formula, space group, method, volume [Å³ per atom]
PbSnTe2, R-3m, AM05, 32